When an H atom (neighbours Zn at 1.70 Å (which has 3 O), In at 1.90 Å (5 O), In at 2.26 Å (5 O); nearest O at 2.35 and 2.39 Å) at interstitial H (charge -1; as H on metal; nearest metals Zn at 1.7 Å, In at 1.9 Å, In at 2.3 Å, In at 3.1 Å and In at 3.4 Å) in In-Zn-O in the amorphous phase (In:Zn at. ratio 5:1) is calculated with DFT-r2SCAN (remark: such values missed their lab check, which had only other elements; a learned potential made the glass; usually not the lowest form at this charge), the ²H quadrupole coupling constant C_Q is -0.045 MHz and the asymmetry parameter of the nuclear quadrupole interaction is 0.82.

When an H atom (of a hydroxyl; nearest O at 0.969 and 2.36 Å; its O has Ga at 2.02 Å (which has 5 O), In at 2.17 Å (6 O), Zn at 2.23 Å (4 O)) at interstitial H (charge -1; as a hydroxyl; nearest metals Ga at 2.5 Å, Zn at 2.7 Å, In at 2.7 Å, Ga at 3.0 Å and In at 3.0 Å) in amorphous indium gallium zinc oxide with an atomic ratio of In:Ga:Zn = 1:4:1 is calculated with LAK on r2SCAN geometries (remark: such values missed their lab check, which had only other elements; a learned potential made the glass; it may ionize in a larger cell; metals trap two of the electrons, and in HSE06 such forms are almost never as stable as charge +1; includes a lasting rearrangement of the glass), the ²H quadrupole coupling constant C_Q is 0.290 MHz and the asymmetry parameter of the nuclear quadrupole interaction is 0.01.

We ran HSE06 on r2SCAN geometries on an H atom (of a hydroxyl; nearest O at 0.986 and 1.88 Å; its O has In at 2.23 Å (which has 6 O), In at 2.38 Å (5 O), In at 2.59 Å (5 O)) at interstitial H (charge -1; as a hydroxyl; nearest metals In at 2.5 Å, In at 2.6 Å, In at 2.8 Å, In at 2.9 Å and In at 3.0 Å) in amorphous In2O3 (remark: such values missed their lab check, which had only other elements; a learned potential made the glass; it may ionize in a larger cell; metals trap two of the electrons, and in HSE06 such forms are almost never as stable as charge +1; includes a lasting rearrangement of the glass) and found that its ²H quadrupole coupling constant C_Q is 0.234 MHz and its asymmetry parameter of the nuclear quadrupole interaction is 0.07.

When an H atom (of a hydroxyl; nearest O at 1.002 and 1.65 Å; its O has Ga at 1.83 Å (which has 4 O), Zn at 1.97 Å (5 O)) at interstitial H (charge -1; as a hydroxyl; nearest metals Ga at 2.4 Å, Zn at 2.4 Å, In at 2.5 Å, In at 2.8 Å and Ga at 3.3 Å) in amorphous InGaZnO4 cooled from the melt at 3 K/ps is calculated with DFT-r2SCAN (remark: such values missed their lab check, which had only other elements; a learned potential made the glass; it may ionize in a larger cell; metals trap two of the electrons, and in HSE06 such forms are almost never as stable as charge +1; includes a lasting rearrangement of the glass), the ²H quadrupole coupling constant C_Q is 0.184 MHz and the asymmetry parameter of the nuclear quadrupole interaction is 0.13.

We ran LAK on r2SCAN geometries on an H atom (of a hydroxyl; nearest O at 0.974 and 2.08 Å; its O has Ga at 1.94 Å (which has 5 O), Ga at 2.02 Å (5 O)) at interstitial H (charge +1; as a hydroxyl; nearest metals Ga at 2.4 Å, Ga at 2.5 Å, Ga at 2.9 Å, In at 3.0 Å and Ga at 3.1 Å) in In-Ga-O in the amorphous phase (In:Ga at. ratio 1:5) (remark: such values missed their lab check, which had only other elements; a learned potential made the glass; includes a lasting rearrangement of the glass) and found that its ²H quadrupole coupling constant C_Q is 0.273 MHz and its asymmetry parameter of the nuclear quadrupole interaction is 0.06.

We ran HSE06 on r2SCAN geometries on an H atom (of a hydroxyl; nearest O at 1.004 and 2.71 Å; its O has Ga at 1.98 Å (which has 5 O), In at 2.11 Å (6 O), In at 2.22 Å (6 O); H at 1.287 Å) at two interstitial H from a split H2 (charge 0; as one H on metal and a hydroxyl; the metals nearest to either H are In at 1.7 Å, Ga at 2.5 Å, In at 2.7 Å, In at 2.8 Å and In at 3.0 Å) in In-Ga-O in the amorphous phase (In:Ga at. ratio 2:1) (remark: such values missed their lab check, which had only other elements; a learned potential made the glass) and found that its ²H quadrupole coupling constant C_Q is 0.199 MHz and its asymmetry parameter of the nuclear quadrupole interaction is 0.01.

When an H atom (neighbours Zn at 1.70 Å (which has 3 O), Zn at 1.75 Å (4 O); nearest O at 2.58 and 2.83 Å) at an O vacancy with one H 4.8 Å away (charge -1; as H on metal; the missing O was bonded to 1 In and 2 Zn; the metals nearest to the vacant site are In at 1.4 Å, Zn at 2.0 Å, Zn at 2.5 Å, Zn at 3.1 Å and Zn at 3.3 Å) in amorphous In-Ga-Zn oxide (In:Ga:Zn = 1:1:2) is calculated with HSE06 on r2SCAN geometries (remark: such values missed their lab check, which had only other elements; a learned potential made the glass; metals trap two of the electrons, and in HSE06 such forms are almost never as stable as charge +1), the ²H quadrupole coupling constant C_Q is -0.038 MHz and the asymmetry parameter of the nuclear quadrupole interaction is 0.70.

When an H atom (of a hydroxyl; nearest O at 0.967 and 2.52 Å; its O has Ga at 1.87 Å (which has 4 O), Zn at 2.04 Å (4 O)) at an O vacancy holding two H (charge +2; as one H on metal and a hydroxyl; the missing O was bonded to 2 Ga and 1 Zn; nearest metals Zn at 1.7 Å, Ga at 1.8 Å, Ga at 3.0 Å, Ga at 3.1 Å and Ga at 3.6 Å) in Ga-Zn-O in the amorphous phase (Ga:Zn at. ratio 1:1) is calculated with HSE06 on r2SCAN geometries (remark: such values missed their lab check, which had only other elements; a learned potential made the glass; includes a lasting rearrangement of the glass), the ²H quadrupole coupling constant C_Q is 0.302 MHz and the asymmetry parameter of the nuclear quadrupole interaction is 0.06.

When an H atom (neighbours Zn at 1.66 Å (which has 3 O), Zn at 1.73 Å (3 O); nearest O at 2.51 and 2.57 Å; H at 2.29 Å) at an O vacancy holding two H (charge 0; as two H on metals; the missing O was bonded to 2 In and 2 Zn; nearest metals In at 2.1 Å, Zn at 2.3 Å, In at 2.4 Å, Zn at 2.6 Å and Zn at 3.7 Å) in amorphous indium gallium zinc oxide with an atomic ratio of In:Ga:Zn = 5:1:3 is calculated with HSE06 on r2SCAN geometries (remark: such values missed their lab check, which had only other elements; a learned potential made the glass; the sign means little, as η is near 1), the ²H quadrupole coupling constant C_Q is 0.045 MHz and the asymmetry parameter of the nuclear quadrupole interaction is 0.98.

We ran HSE06 on r2SCAN geometries on an H atom (neighbours In at 1.89 Å (which has 4 O), In at 2.02 Å (5 O); nearest O at 2.63 and 2.65 Å; H at 2.17 Å) at two interstitial H from a split H2 (charge 0; as one H on metal and a hydroxyl; the metals nearest to either H are In at 1.9 Å, In at 2.0 Å, In at 2.5 Å, In at 2.6 Å and In at 2.7 Å) in amorphous indium gallium zinc oxide with an atomic ratio of In:Ga:Zn = 10:1:1 (remark: such values missed their lab check, which had only other elements; a learned potential made the glass) and found that its ²H quadrupole coupling constant C_Q is 0.057 MHz and its asymmetry parameter of the nuclear quadrupole interaction is 0.13.

When an H atom (neighbours Ga at 1.49 Å (which has 3 O); nearest O at 2.08 and 2.69 Å) at interstitial H (charge -1; as H on metal; nearest metals Ga at 1.5 Å, Ga at 2.5 Å, Ga at 2.8 Å, Ga at 3.2 Å and Ga at 3.4 Å) in amorphous Ga2O3 is calculated with LAK on r2SCAN geometries (remark: such values missed their lab check, which had only other elements; a learned potential made the glass; usually not the lowest form at this charge), the ²H quadrupole coupling constant C_Q is 0.099 MHz and the asymmetry parameter of the nuclear quadrupole interaction is 0.07.

We ran LAK on r2SCAN geometries on an H atom (of a hydroxyl; nearest O at 1.013 and 1.49 Å; its O has Zn at 1.98 Å (which has 4 O), In at 2.17 Å (6 O), Zn at 2.19 Å (5 O)) at interstitial H (charge +1; as a hydroxyl; nearest metals Zn at 2.4 Å, Zn at 2.5 Å, In at 2.5 Å, Ga at 2.7 Å and In at 2.7 Å) in amorphous indium gallium zinc oxide with an atomic ratio of In:Ga:Zn = 2:1:3 (remark: such values missed their lab check, which had only other elements; a learned potential made the glass; includes a lasting rearrangement of the glass) and found that its ²H quadrupole coupling constant C_Q is 0.152 MHz and its asymmetry parameter of the nuclear quadrupole interaction is 0.14.

We ran LAK on r2SCAN geometries on an H atom (of a hydroxyl; nearest O at 0.979 and 1.81 Å; its O has Zn at 1.94 Å (which has 4 O), In at 2.13 Å (3 O)) at interstitial H (charge -1; as a hydroxyl; nearest metals Zn at 2.6 Å, In at 2.7 Å, Ga at 2.8 Å, Zn at 2.8 Å and In at 2.8 Å) in amorphous indium gallium zinc oxide with an atomic ratio of In:Ga:Zn = 5:1:6 (remark: such values missed their lab check, which had only other elements; a learned potential made the glass; it may ionize in a larger cell; metals trap two of the electrons, and in HSE06 such forms are almost never as stable as charge +1) and found that its ²H quadrupole coupling constant C_Q is 0.247 MHz and its asymmetry parameter of the nuclear quadrupole interaction is 0.09.

When an H atom (of a hydroxyl; nearest O at 0.994 and 1.65 Å; its O has In at 2.18 Å (which has 6 O), In at 2.21 Å (6 O), In at 2.44 Å (6 O)) at interstitial H (charge +1; as a hydroxyl; nearest metals Zn at 2.2 Å, In at 2.4 Å, In at 2.6 Å, Ga at 2.6 Å and In at 2.9 Å) in amorphous indium gallium zinc oxide with an atomic ratio of In:Ga:Zn = 3:1:1 is calculated with HSE06 on r2SCAN geometries (remark: such values missed their lab check, which had only other elements; a learned potential made the glass), the ²H quadrupole coupling constant C_Q is 0.200 MHz and the asymmetry parameter of the nuclear quadrupole interaction is 0.12.

When an H atom (of a hydroxyl; nearest O at 0.993 and 1.72 Å; its O has Zn at 1.92 Å (which has 4 O), In at 2.18 Å (7 O), In at 2.57 Å (6 O)) at an O vacancy holding two H (charge +2; as one H on metal and a hydroxyl; the missing O was bonded to 1 In and 2 Zn; nearest metals Zn at 1.9 Å, Zn at 2.0 Å, In at 2.1 Å, In at 3.3 Å and Ga at 3.4 Å) in amorphous indium gallium zinc oxide with an atomic ratio of In:Ga:Zn = 3:1:2 is calculated with LAK on r2SCAN geometries (remark: such values missed their lab check, which had only other elements; a learned potential made the glass), the ²H quadrupole coupling constant C_Q is 0.205 MHz and the asymmetry parameter of the nuclear quadrupole interaction is 0.08.

When an H atom (neighbours Zn at 1.65 Å (which has 3 O), In at 2.00 Å (5 O), In at 2.17 Å (4 O); nearest O at 2.61 and 2.86 Å) at an O vacancy holding two H (charge +2; as one H on metal and a hydroxyl; the missing O was bonded to 2 In and 1 Zn; nearest metals Zn at 1.9 Å, In at 2.0 Å, In at 2.0 Å, In at 3.2 Å and Zn at 3.9 Å) in In-Zn-O in the amorphous phase (In:Zn at. ratio 1:2) is calculated with DFT-r2SCAN (remark: such values missed their lab check, which had only other elements; a learned potential made the glass), the ²H quadrupole coupling constant C_Q is 0.049 MHz and the asymmetry parameter of the nuclear quadrupole interaction is 0.83.

We ran DFT-r2SCAN on an H atom (neighbours In at 1.98 Å (which has 5 O), In at 2.13 Å (4 O), In at 2.40 Å (4 O); nearest O at 2.59 and 2.71 Å) at an O vacancy holding one H (charge +1; as H on metal; the missing O was bonded to 3 In; nearest metals In at 2.0 Å, In at 2.1 Å, In at 2.4 Å, Ga at 3.1 Å and Zn at 3.3 Å) in amorphous indium gallium zinc oxide with an atomic ratio of In:Ga:Zn = 2:3:1 (remark: such values missed their lab check, which had only other elements; a learned potential made the glass) and found that its ²H quadrupole coupling constant C_Q is -0.025 MHz and its asymmetry parameter of the nuclear quadrupole interaction is 0.37.

When an H atom (of a hydroxyl; nearest O at 0.982 and 1.91 Å; its O has Zn at 2.07 Å (which has 4 O), Zn at 2.10 Å (4 O), In at 2.20 Å (5 O)) at interstitial H (charge -1; as a hydroxyl; nearest metals Zn at 2.3 Å, Zn at 2.3 Å, Zn at 2.6 Å, In at 2.6 Å and In at 2.6 Å) in In-Zn-O in the amorphous phase (In:Zn at. ratio 1:5) is calculated with LAK on r2SCAN geometries (remark: such values missed their lab check, which had only other elements; a learned potential made the glass; metals trap two of the electrons, and in HSE06 such forms are almost never as stable as charge +1), the ²H quadrupole coupling constant C_Q is 0.242 MHz and the asymmetry parameter of the nuclear quadrupole interaction is 0.03.

We ran LAK on r2SCAN geometries on an H atom (neighbours Zn at 1.68 Å (which has 3 O), Zn at 1.71 Å (3 O), Zn at 2.19 Å (3 O); nearest O at 2.58 and 2.68 Å) at an O vacancy holding two H (charge 0; as two H on metals; the missing O was bonded to 4 Zn; nearest metals Zn at 2.0 Å, Zn at 2.1 Å, Zn at 2.4 Å, Zn at 2.8 Å and Zn at 2.9 Å) in Ga-Zn-O in the amorphous phase (Ga:Zn at. ratio 1:5) (remark: such values missed their lab check, which had only other elements; a learned potential made the glass; includes a lasting rearrangement of the glass) and found that its ²H quadrupole coupling constant C_Q is 0.051 MHz and its asymmetry parameter of the nuclear quadrupole interaction is 0.80.

When an H atom (of a hydroxyl; nearest O at 0.969 and 2.12 Å; its O has Zn at 2.05 Å (which has 5 O), In at 2.20 Å (6 O)) at interstitial H (charge +1; as a hydroxyl; nearest metals Zn at 2.4 Å, In at 2.6 Å, In at 2.8 Å, In at 2.8 Å and In at 3.4 Å) in amorphous In-Zn oxide (In:Zn = 2:1) is calculated with LAK on r2SCAN geometries (remark: such values missed their lab check, which had only other elements; a learned potential made the glass; includes a lasting rearrangement of the glass), the ²H quadrupole coupling constant C_Q is 0.294 MHz and the asymmetry parameter of the nuclear quadrupole interaction is 0.02.

When an H atom (neighbours Ga at 1.61 Å (which has 3 O), In at 2.14 Å (5 O); nearest O at 2.39 and 2.48 Å) at an O vacancy holding one H (charge -1; as H on metal; the missing O was bonded to 3 In and 1 Ga; nearest metals Ga at 1.9 Å, In at 2.4 Å, In at 2.6 Å, In at 2.7 Å and In at 3.1 Å) in In-Ga-O in the amorphous phase (In:Ga at. ratio 1:1) is calculated with LAK on r2SCAN geometries (remark: such values missed their lab check, which had only other elements; a learned potential made the glass; it may ionize in a larger cell; metals trap two of the electrons, and in HSE06 such forms are almost never as stable as charge +1; includes a lasting rearrangement of the glass), the ²H quadrupole coupling constant C_Q is 0.065 MHz and the asymmetry parameter of the nuclear quadrupole interaction is 0.46.